With r²SCAN, we obtain for orthorhombic La2AgC in Cmcm, No. 63 a Re εr at 633 nm wavelength of 3.0 and an imaginary part of the dielectric constant at a wavelength of 633 nm of 22.
Calculations on monoclinic RhPd2Ga8 in C2/m, No. 12 with r²SCAN yield a Re εr at 633 nm wavelength of -7.2 and an imaginary part of the dielectric constant at a wavelength of 633 nm of 23.
With r²SCAN, we obtain for Rh6SiB2 in Immm a Re εr at 633 nm wavelength of 0.42 and an imaginary part of the dielectric constant at a wavelength of 633 nm of 25.
Calculations on orthorhombic Ni8AlSi2 in Immm, No. 71 with r²SCAN yield a Re εr at 633 nm wavelength of -12 and an imaginary part of the dielectric constant at a wavelength of 633 nm of 19.
With r²SCAN, we obtain for orthorhombic BaIrIn4 in Pmma, No. 51 a Re εr at 633 nm wavelength of -4.5 and an imaginary part of the dielectric constant at a wavelength of 633 nm of 29.
Calculations on YPt2GaGe in P4/nmm with r²SCAN yield a Re εr at 633 nm wavelength of -5.2 and an imaginary part of the dielectric constant at a wavelength of 633 nm of 9.3.
Calculations on tetragonal Mg2Ni4C in I4_1/amd, No. 141 with r²SCAN yield a Re εr at 633 nm wavelength of -5.2 and an imaginary part of the dielectric constant at a wavelength of 633 nm of 15.
With r²SCAN, we obtain for tetragonal Pt2NiSn in P4/mmm, No. 123 a Re εr at 633 nm wavelength of -4.5 and an imaginary part of the dielectric constant at a wavelength of 633 nm of 44.
With r²SCAN, we obtain for rhombohedral Ni3AuGe6 in R-3m, No. 166 a Re εr at 633 nm wavelength of -2.8 and an imaginary part of the dielectric constant at a wavelength of 633 nm of 27.
Calculations on tetragonal Mg9InGa2 in P4/mmm, No. 123 with r²SCAN yield a Re εr at 633 nm wavelength of -29 and an imaginary part of the dielectric constant at a wavelength of 633 nm of 18.
Calculations on hexagonal SnTa3S8 in P6_3mc, No. 186 with r²SCAN yield a Re εr at 633 nm wavelength of 5.1 and an imaginary part of the dielectric constant at a wavelength of 633 nm of 8.3.
Calculations on orthorhombic WCrB2 in Amm2, No. 38 with r²SCAN yield a Re εr at 633 nm wavelength of 1.3 and an imaginary part of the dielectric constant at a wavelength of 633 nm of 23.
Calculations on monoclinic La2AuAl2 in C2/m, No. 12 with r²SCAN yield a Re εr at 633 nm wavelength of -1.1 and an imaginary part of the dielectric constant at a wavelength of 633 nm of 22.
With r²SCAN, we obtain for tetragonal SrIrPtGa2 in P4/nmm, No. 129 a Re εr at 633 nm wavelength of -5.3 and an imaginary part of the dielectric constant at a wavelength of 633 nm of 24.
With r²SCAN, we obtain for ZnPtRh2O6 in Cmmm a Re εr at 633 nm wavelength of 6.9 and an imaginary part of the dielectric constant at a wavelength of 633 nm of 2.2.
Calculations on orthorhombic TbZn3 in Pnma, No. 62 with r²SCAN yield a Re εr at 633 nm wavelength of -0.93 and an imaginary part of the dielectric constant at a wavelength of 633 nm of 20.
With r²SCAN, we obtain for Sr4RhAu in P4/mmm a Re εr at 633 nm wavelength of -8.8 and an imaginary part of the dielectric constant at a wavelength of 633 nm of 13.
With r²SCAN, we obtain for orthorhombic YbNiAl2 in Cmcm, No. 63 a Re εr at 633 nm wavelength of -2.1 and an imaginary part of the dielectric constant at a wavelength of 633 nm of 17.
With r²SCAN, we obtain for tetragonal PdAgAuSn2 in P4/nmm, No. 129 a Re εr at 633 nm wavelength of -22 and an imaginary part of the dielectric constant at a wavelength of 633 nm of 26.
With r2SCAN+rVV10, we obtain for CsPd2Bi in Pmmn a Re εr at 633 nm wavelength of 3.5 and an imaginary part of the dielectric constant at a wavelength of 633 nm of 5.6.
With r²SCAN, we obtain for cubic HfTiCoNi in F-43m, No. 216 a Re εr at 633 nm wavelength of 1.9 and an imaginary part of the dielectric constant at a wavelength of 633 nm of 14.
With r²SCAN, we obtain for cubic YMgPtCu in F-43m, No. 216 a Re εr at 633 nm wavelength of -7.9 and an imaginary part of the dielectric constant at a wavelength of 633 nm of 6.4.
Calculations on La2Au4Al3Si in P-4m2 with r²SCAN yield a Re εr at 633 nm wavelength of 0.28 and an imaginary part of the dielectric constant at a wavelength of 633 nm of 17.
With r²SCAN, we obtain for orthorhombic MgGa3Sn in Pmmn, No. 59 a Re εr at 633 nm wavelength of -31 and an imaginary part of the dielectric constant at a wavelength of 633 nm of 33.
Calculations on orthorhombic MgAg3Au in Cmcm, No. 63 with r²SCAN yield a Re εr at 633 nm wavelength of -18 and an imaginary part of the dielectric constant at a wavelength of 633 nm of 4.0.
Calculations on Sr2ZnSn3 in P63/mmc with r²SCAN yield a Re εr at 633 nm wavelength of 16 and an imaginary part of the dielectric constant at a wavelength of 633 nm of 30.
With r2SCAN+rVV10, we obtain for trigonal La3SbTe2 in P-3m1, No. 164 a Re εr at 633 nm wavelength of 6.0 and an imaginary part of the dielectric constant at a wavelength of 633 nm of 4.7.
With r²SCAN, we obtain for Sr2RhN2 in I4/mmm a Re εr at 633 nm wavelength of 12 and an imaginary part of the dielectric constant at a wavelength of 633 nm of 4.6.
With r²SCAN, we obtain for monoclinic MgScTa2N4 in P2/m, No. 10 a Re εr at 633 nm wavelength of -2.3 and an imaginary part of the dielectric constant at a wavelength of 633 nm of 5.0.
With r²SCAN, we obtain for cubic MgRh2Sb in Fm-3m, No. 225 a Re εr at 633 nm wavelength of 4.0 and an imaginary part of the dielectric constant at a wavelength of 633 nm of 12.
Calculations on Pd8As2S in C2/m with r²SCAN yield a Re εr at 633 nm wavelength of -0.21 and an imaginary part of the dielectric constant at a wavelength of 633 nm of 15.
Calculations on orthorhombic Mg2NiPdAs2 in Ibam, No. 72 with r²SCAN yield a Re εr at 633 nm wavelength of 4.4 and an imaginary part of the dielectric constant at a wavelength of 633 nm of 4.0.